Computed values

## wurtzite AlN (space group P63mc), C on N's site next to O on N's site, charge -1, spin 1/2, about Cs symmetry, nucleus: Al with 3 N at 1.90 to 1.95 Å and 1 O at 2.02 Å, with the most spin, mean of 2 alike
DD-PBE0 on HSE06 geometries results
remark: this charge is never the stable one
²⁷Al quadrupolar coupling constant: 8.47 MHz
site spin magnetisation (Voronoi-cell integration): 0.212 electrons